Computed values

formula	space group	system	functional	remark	result
Si	Fd-3m	interstitial La at the Lomer edge dislocation, Burgers vector 1/2⟨110⟩, line along ⟨110⟩, glide plane (001), core structure: 5/7 ring, one defect per 15.4 Å of line	r2SCAN	the crystal between the cell's cores is strongly sheared	distance between La and its closest neighboring atom at the core, charge +1 2.8 Å; net atomic charge of La at the dislocation core from Löwdin population analysis, charge state +1 0.34 e; distance of the lowest-energy site from the dislocation core centre, charge state +1 0.6 Å; ΔV/V (Voronoi) of its most favorable site in the clean core (q = +1) 8.1 %
an extra La atom in organosilicate glass (SiCOH) with one methyl group to each Si	-	charge +2, mean over cells' lowest sites	r2SCAN	this method missed its lab check; the glass is a bond-switching model	nearest-neighbor distance of La 2.52 Å
single interstitial La atom in a-LaAlO₃	-	q = +3, average of the lowest-energy sites of the cells	r2SCAN	this method missed its lab check; a learned potential made the glass	nearest-neighbor distance of La 2.37 Å
an extra La atom in organosilicate glass (SiCOH) with two methyl groups to three Si	-	charge 0, mean over cells' lowest sites	r2SCAN	this method missed its lab check; the glass is a bond-switching model	nearest-neighbor distance of La 2.19 Å
La interstitial in hydrogenated amorphous silicon (a-Si:H, 10 at.% H)	-	q = +3, average of the lowest-energy sites of the cells	r2SCAN	this method missed its lab check; a learned potential made the glass	nearest-neighbor distance of La 2.60 Å
single interstitial La atom in a-Si₃N₄	-	q = 0, average of the lowest-energy sites of the cells	r2SCAN	this method missed its lab check; a learned potential made the glass; the guest binds to a flaw of the glass in some cells; charge or spin leaves the guest in some cells	nearest-neighbor distance of La 2.44 Å
interstitial La in a-SiOₓ with stoichiometry parameter x = 1.5	-	q = +2, average of the lowest-energy sites of the cells	r2SCAN	this method missed its lab check; the glass is a bond-switching model	nearest-neighbor distance of La 2.50 Å